Calculated properties

| compound | space group | method | result | observed |
|---|---|---|---|---|
| Ra2H3Cl | P-3m1 | r2SCAN shifted to the HSE06 gap | refractive index at long wavelengths 1.92; electronic permittivity 3.68; refractive index at 589 nm 1.98; birefringence at long wavelengths 0.044; birefringence at 589 nm 0.053; Abbe number 21 | - |
| monoclinic Fe<sub>2</sub>K<sub>3</sub>O<sub>12</sub>P<sub>3</sub> | C2/c, no. 15 | r2SCAN+U shifted to the HSE06 gap | refractive index at long wavelengths 1.67; electronic permittivity 2.79; refractive index at 589 nm 1.71; birefringence at long wavelengths 0.040; birefringence at 589 nm 0.047; Abbe number 24 | - |
| monoclinic TlSrNbS<sub>4</sub> (thallium strontium niobium sulfide) | P2<sub>1</sub>/m, no. 11 | r2SCAN+rVV10 shifted to the HSE06 gap | refractive index at long wavelengths 2.41; electronic permittivity 5.82; refractive index at 589 nm 2.59; birefringence at long wavelengths 0.033; birefringence at 589 nm 0.023; Abbe number 10 | - |
| ScTaIr₂Sb₂ | #31 | r2SCAN shifted to the HSE06 gap | refractive index at long wavelengths 3.73; electronic permittivity 13.9; refractive index at 589 nm 4.45; birefringence at long wavelengths 0.014; birefringence at 589 nm 0.011; onset of direct absorption at 1 per μm 2.12 eV | - |
| monoclinic Li<sub>2</sub>CaNpF<sub>8</sub> (lithium calcium neptunium fluoride) | C2, no. 5 | r2SCAN shifted to the HSE06 gap | refractive index at long wavelengths 1.51; electronic permittivity 2.28; refractive index at 589 nm 1.52; birefringence at long wavelengths 0.027; birefringence at 589 nm 0.029; Abbe number 77 | - |
| RbF·H2O | Pnma | r2SCAN shifted to the HSE06 gap | refractive index at long wavelengths 1.42; electronic permittivity 2.02; refractive index at 589 nm 1.43; birefringence at long wavelengths 0.027; birefringence at 589 nm 0.027; Abbe number 92 | - |
| triclinic Bi<sub>25</sub>GaO<sub>39</sub> (bismuth gallium oxide) | P1, no. 1 | r2SCAN shifted to the HSE06 gap | refractive index at long wavelengths 2.35; electronic permittivity 5.51; refractive index at 589 nm 2.45; birefringence at long wavelengths 0.006; birefringence at 589 nm 0.008; Abbe number 17 | - |
| orthorhombic LiO<sub>2</sub> (lithium oxide) | Pbca, no. 61 | r2SCAN shifted to the HSE06 gap | refractive index at long wavelengths 1.70; electronic permittivity 2.89; refractive index at 589 nm 1.88; birefringence at long wavelengths 0.156; birefringence at 589 nm 0.305; onset of direct absorption at 1 per μm 2.31 eV | - |
| SrLaCrO4 | I4mm | r2SCAN+U shifted to the HSE06 gap | refractive index at long wavelengths 2.07; electronic permittivity 4.30; refractive index at 589 nm 2.12; birefringence at long wavelengths 0.043; birefringence at 589 nm 0.045; Abbe number 33 | - |
| SrCo3(PO4)3 | Imma | r2SCAN+U shifted to the HSE06 gap | refractive index at long wavelengths 1.89; electronic permittivity 3.57; refractive index at 589 nm 2.36; birefringence at long wavelengths 0.135; birefringence at 589 nm 0.750; onset of direct absorption at 1 per μm 1.83 eV | - |
| tetragonal RbNaTl<sub>2</sub>Br<sub>8</sub> (rubidium sodium thallium bromide) | I-4, no. 82 | r2SCAN+rVV10 shifted to the HSE06 gap | refractive index at long wavelengths 1.97; electronic permittivity 3.88; refractive index at 589 nm 2.11; birefringence at long wavelengths 0.058; birefringence at 589 nm 0.080; onset of direct absorption at 1 per μm 2.60 eV | - |
| Y₃AgSnS₇ | #173 | r2SCAN shifted to the HSE06 gap | refractive index at long wavelengths 2.62; electronic permittivity 6.87; refractive index at 589 nm 2.80; birefringence at long wavelengths 0.064; birefringence at 589 nm 0.077; onset of direct absorption at 1 per μm 2.77 eV | - |
| monoclinic HfZrSe<sub>4</sub> (hafnium zirconium selenide) | C2/m, no. 12 | r2SCAN+rVV10 shifted to the HSE06 gap | refractive index at long wavelengths 3.12; electronic permittivity 9.72; refractive index at 589 nm 4.30; birefringence at long wavelengths 0.596; birefringence at 589 nm 1.379; onset of direct absorption at 1 per μm 1.88 eV | - |
| triclinic NaGdBr<sub>4</sub> (sodium gadolinium bromide) | P-1, no. 2 | r2SCAN+rVV10 shifted to the HSE06 gap | refractive index at long wavelengths 1.85; electronic permittivity 3.44; refractive index at 589 nm 1.89; birefringence at long wavelengths 0.033; birefringence at 589 nm 0.037; Abbe number 33 | - |
| monoclinic In<sub>2</sub>S<sub>3</sub> (indium sulfide) | C2/m, no. 12 | r2SCAN+rVV10 shifted to the HSE06 gap | refractive index at long wavelengths 2.50; electronic permittivity 6.23; refractive index at 589 nm 2.73; birefringence at long wavelengths 0.223; birefringence at 589 nm 0.364; onset of direct absorption at 1 per μm 1.83 eV | In2S3 (β, I41/amd): electronic permittivity = 6.5 (300 K, n-type); In2S3 (γ, P-3m1): refractive index = 3.06 (300 K, As-doped) |
| NH4V3O8 | P21/m | r2SCAN+rVV10 shifted to the HSE06 gap | refractive index at long wavelengths 2.15; electronic permittivity 4.61; refractive index at 589 nm 2.24; birefringence at long wavelengths 0.185; birefringence at 589 nm 0.236; Abbe number 16 | - |